| compound | space group | system | method | remark | result | measured |
|---|---|---|---|---|---|---|
| Cd2SeTe | Pmn21 | - | HSE06@PBE | - | theoretical bandgap 1.10 eV | - |
| Pt₂Fe | I4/mmm, no. 139 | (001) face, 11.3 Å slab | PBEsol+SOC | - | density of states N(E) averaged over approximately E_F ± 0.2 eV 0.862 states/eV per atom; maximum local spin moment 2.926 Bohr magnetons; largest orbital moment magnitude on any atom 0.064 Bohr magnetons | - |
| NbPt5Pd2 | I4/mmm | Mo substituting for Nb, 1 in 5 | r2SCAN+D3(BJ) | - | density of states N(E) averaged over approximately E_F ± 0.4 eV 0.881 states/eV per atom | - |
| Mo₄Se₆TeS | P1, no. 1 | - | r2SCAN+D3(BJ) | - | mean separation ⟨d⟩ between sulfur and its 3 closest neighbors 2.508 Å | - |
| NbMo5Pt2 | P-4m2 | - | HSEsol | - | density of states N(E) averaged over approximately E_F ± 0.4 eV 0.718 states/eV per atom | - |
| hexagonal ZnTe | P6₃mc, no. 186 | Fe substituting for Zn, with 25% iron | r2SCAN+rVV10 | - | theoretical gap between the highest occupied and lowest unoccupied levels 0.000 eV | - |
| Mg₄Ca₃Ge₄ | C2/m, no. 12 | Zn substituting for Ge (6-fold site), substitution level 1/12 | r²SCAN | - | energy of substitution 1.37 eV | - |
| Zn₂CdP₂ | C2/m, no. 12 | - | r²SCAN | - | a-axis length 6.857 Å; cell length b 3.962 Å; length of lattice vector c 6.696 Å; mass per unit volume 5.570 g cm⁻³; average distance from each atom to its closest neighbor 2.501 Å; mean separation ⟨d⟩ between cadmium and its 6 closest neighbors 2.845 Å | - |
| SnGe₃ | I4̄2d, no. 122 | Sb substituting for Sn, substitution level 1/8 | MS-B86bl | - | density of states N(E) averaged over approximately E_F ± 0.4 eV 0.147 states/eV per atom | - |
| Bi₂Sb₂S₃Te₃ | C2/m, no. 12 | neutral S vacancy (6-fold site), 30-atom simulation cell, with respect to the elemental phases | HSE06+D3(BJ) | doubtful: it includes the strain energy of another functional's geometry | ΔE_f 2.53 eV | - |
| Al₂Ga₄N₃AsP₂ | R3, no. 146 | - | HSE | - | density of states N(E) averaged over approximately E_F ± 0.4 eV 0.047 states/eV per atom | - |
| tetragonal Cr₂B | - | (101) face, 8.1 Å slab | r²SCAN | - | theoretical bandgap 0.00 eV | bulk Cr2B (tetragonal, I4/mcm): band gap = 0 eV (metallic, no gap) |